## Pb4SiGe3 (space group R3m)
DFT-PBEsol results
DOS near E$_{F}$ (about ±0.2 eV): 0.387 states/eV per atom

## TiPdNi$_{4}$ (space group No. 216)
revTPSS results
DOS near E$_{F}$ (about ±0.2 eV): 1.024 states/eV per atom

## Mn$_{2}$Fe$_{3}$Pt$_{3}$ (space group No. 166)
DFT-r2SCAN results
remark: not the ground state
DOS near E$_{F}$ (about ±0.2 eV): 0.596 states/eV per atom
near-E$_{F}$ spin polarization: -46.99 %
largest on-site spin moment: 3.773 Bohr magnetons

## Pd$_{8}$Tl (space group No. 139), on the lattice of Pd8Al
SCAN+rVV10 results
DOS near E$_{F}$ (about ±0.2 eV): 1.070 states/eV per atom

## Ag$_{3}$Cd (space group No. 221), on the lattice of Ag3In
optPBE-vdW results
DOS near E$_{F}$ (about ±0.2 eV): 0.294 states/eV per atom
Hill shear modulus: 20.82 GPa
E$_{VRH}$: 56.71 GPa
second-order elastic constant C$_{11}$: 83.39 GPa
second-order elastic constant C$_{12}$: 60.96 GPa
second-order elastic constant C$_{44}$: 31.47 GPa

## La$_{4}$CoBiSb (space group No. 38), +3% uniaxial strain along [100]
DFT-r2SCAN results
DOS near E$_{F}$ (about ±0.2 eV): 0.671 states/eV per atom
strain energy per atom: 8.018 meV atom⁻¹
σ$_{uniaxial}$ (tensile > 0): 2.640 GPa

## Au6GaBi (space group Pmm2)
MS0 results
DOS near E$_{F}$ (about ±0.2 eV): 0.294 states/eV per atom

## La$_{2}$Co$_{2}$CSi$_{2}$ (space group No. 12)
BEEF-vdW results
DOS near E$_{F}$ (about ±0.2 eV): 0.665 states/eV per atom

## ZnSbAs (space group No. 156), -3% biaxial strain in the (0001) plane
LAK results
DOS near E$_{F}$ (about ±0.2 eV): 0.326 states/eV per atom
avg. Fermi velocity v$_{F}$: 10.36 10⁵ m/s

## Ru$_{6}$PtNi$_{2}$ (space group No. 164), at 3 GPa
DFT-HSE06 results
DOS near E$_{F}$ (about ±0.2 eV): 0.848 states/eV per atom

## Nb$_{2}$MoS$_{2}$Se$_{4}$ (space group No. 156)
DFT (LDA) results
DOS near E$_{F}$ (about ±0.2 eV): 0.615 states/eV per atom

## B19 VPt (space group No. 51)
WC results
DOS near E$_{F}$ (about ±0.2 eV): 0.991 states/eV per atom
avg. Fermi velocity v$_{F}$: 3.123 10⁵ m/s

## MnP-type RuP, at 4 GPa
vdW-DF3-opt2 results
DOS near E$_{F}$ (about ±0.2 eV): 0.545 states/eV per atom

## Rh3Ga (space group Fm-3m)
WC results
DOS near E$_{F}$ (about ±0.2 eV): 2.030 states/eV per atom
avg. Fermi velocity v$_{F}$: 1.577 10⁵ m/s
largest on-site spin moment: 0.000 Bohr magnetons

## ordered MgHf$_{0.5}$Zr$_{0.5}$IrGa (space group No. 115)
GAM results
DOS near E$_{F}$ (about ±0.2 eV): 0.408 states/eV per atom

## La$_{4}$O$_{3}$ (space group No. 139), +0.5% biaxial strain in the (001) plane
optB88-vdW results
DOS near E$_{F}$ (about ±0.2 eV): 0.738 states/eV per atom

## Ta$_{6}$W (space group No. 148)
DFT-r2SCAN results
DOS near E$_{F}$ (about ±0.2 eV): 1.090 states/eV per atom

## LaCuGe (space group P63/mmc)
DFT-r2SCAN results
DOS near E$_{F}$ (about ±0.2 eV): 0.309 states/eV per atom

## Pb$_{2}$HgSe$_{3}$ (space group No. 71)
vdW-DF-C09 results
DOS near E$_{F}$ (about ±0.2 eV): 0.105 states/eV per atom

## W$_{2}$CoCuAl$_{4}$ (space group No. 166)
DFT-HSE06 results
DOS near E$_{F}$ (about ±0.2 eV): 0.390 states/eV per atom

## Ta2W3Al2 (space group R-3m)
optB88-vdW results
DOS near E$_{F}$ (about ±0.2 eV): 0.658 states/eV per atom

## ZrSiC2 (space group Pmc21)
DFT (LDA) results
DOS near E$_{F}$ (about ±0.2 eV): 0.058 states/eV per atom

## Pd$_{2}$Sn$_{3}$ (space group No. 194), -3% biaxial strain in the (10-10) plane
r2SCAN+D3(BJ) results
DOS near E$_{F}$ (about ±0.2 eV): 0.289 states/eV per atom
strain energy per atom: 15.87 meV atom⁻¹
mean in-plane normal stress in the tension-positive convention: -3.845 GPa

## MgNb$_{3}$Ir$_{2}$NiIn$_{2}$ (space group No. 38), on the lattice of MgZr3Ir2NiIn2
mBEEF results
DOS near E$_{F}$ (about ±0.2 eV): 0.683 states/eV per atom